{"formula": "hexagonal intermetallic Y₃Ir₂NiAl₃", "sg": "P-62m", "case": "(10-10) facet, 17.9 Å film", "xc": "HSEsol", "density of states within about 0.2 eV of the Fermi level [states/eV per atom]": 0.530}
{"formula": "rhombohedral intermetallic MnFe₂Ni₂", "sg": "R-3m", "case": "(0001) facet, 12.0 Å film", "xc": "hybrid DFT (HSE06)", "remark": "doubtful: the cells may be in different spin or electronic states, so their differences needn't come from the stated change", "density of states within about 0.2 eV of the Fermi level [states/eV per atom]": 0.201, "spin polarisation near the Fermi level [%]": -3.96}
{"formula": "tetragonal UIrSi₃ (uranium iridium silicide)", "sg": "I4mm", "case": "(1 0 0) facet, 6.2 Å film", "xc": "DFT (PBEsol)", "density of states within about 0.2 eV of the Fermi level [states/eV per atom]": 1.648, "spin polarisation near the Fermi level [%]": 63.68, "largest spin moment on one atom [μB]": 2.061}
{"formula": "Ti2Pt", "sg": "I4/mmm", "case": "(100) surface, 9.4 Å film", "xc": "DFT (PBEsol)", "density of states within about 0.2 eV of the Fermi level [states/eV per atom]": 0.905}